Computed values

When Sn_As in tetragonal Pd₂La₂PAsO₂ [#99] (1 in 4) is calculated with HSE06 hybrid DFT, the energy of substitution is 0.16 eV.
When P_Se (site 3 of 3) in triclinic WSe₆ICl₆ [#2] (1 in 12) is calculated with SOGGA (remark: doubtful: it includes the strain energy of another functional's geometry), the energy of substitution is 0.57 eV.
When Au_Cu in tetragonal CuO (copper(II) oxide) [#131] (1 in 16) is calculated with r2SCAN meta-GGA, the energy of substitution is 1.57 eV.
We ran DFT (PBEsol) on Be substituting for B in In2AlBSb4 [Pmm2] (1 in 4) (remark: doubtful) and found that its energy of substitution is -1.50 eV.
When Cd_In (12-fold site) in tetragonal In₅CoHf [#123] (1 in 20) is calculated with PET-OMat-S (machine-learned potential), the energy of substitution is -0.16 eV.
We ran r2SCAN+D4 on Se_S in tetragonal ZnHg₂STe₂ [#119] (1 in 5) and found that its energy of substitution is -0.02 eV.
We ran DFT (PBEsol) on Se_Nb in double perovskite strontium aluminum niobate (1 in 4) and found that its energy of substitution is 8.78 eV.
We ran HSE06 hybrid DFT on Sb_As in tetragonal AgRaLiAs₂ [#119] (1 in 10) and found that its energy of substitution is 0.16 eV.
When Pb_Li in tetragonal Al₂CuLiSe₄ [#82] (1 in 8) is calculated with r2SCAN meta-GGA (remark: doubtful), the energy of substitution is 4.40 eV.
We ran MACE-MPA-0 (machine-learned potential) on Na_Li in cubic TlLiCs₂Cl₆ [#225] (1 in 4) and found that its energy of substitution is -0.10 eV.
When Ca_Y in cubic YLaMg₄ [#216] (1 in 8) is calculated with r2SCAN meta-GGA, the energy of substitution is -0.05 eV.
When Rh substituting for Ir in Ir4InSe8 [I-4m2] (1 in 8) is calculated with DFT (PBEsol), the energy of substitution is -0.43 eV.